Computed values

Crystal	System	Method	Maximum retarding force on the recoiling MoS fragment [eV/Å]	Vertical displacement of MoS at maximum force [Å]	Angle between the MoS velocity and the surface normal at the moment of escape [deg]	Lateral center-of-mass kinetic energy of MoS upon detachment from the surface [eV]	Kinetic energy of the MoS group about its centre of mass as it comes free [eV]	Kinetic energy in the slab upon escape of the MoS species [eV]
(100)-oriented molybdenum with 7.6 × 10¹⁴ sulfur atoms/cm² added to its bare surface	recoil ejection of MoS from the surface, MoS kicked as a unit along the outward surface normal, shared ligands included, bound by 9 Mo-Mo, 3 Mo-S and 4 S-Mo bonds, Mo 1.25 Å below the topmost atom, 0.79 nm² supercell, T = 0 K, one 10.25 eV recoil trajectory	r2SCAN molecular dynamics	5.12	0.810	0	0.00	0.23	1.04